Calculated properties

HSE predicts that In on Si's site next to interstitial Si in diamond cubic Si (Fd-3m) (charge 0, spin 1/2, about Cs symmetry, nucleus: Si with 4 Si at 2.35 to 2.40 Å, 2.73 Å from the atom with the most spin) (remark: probably depends on the cell's size; rough, as it's sensitive to the k-mesh; the isotropic part lacks core polarization) has an isotropic ²⁹Si hyperfine coupling a of -4.46 MHz and an axial ²⁹Si hyperfine coupling b (A∥ = a + 2b) of 0.70 MHz.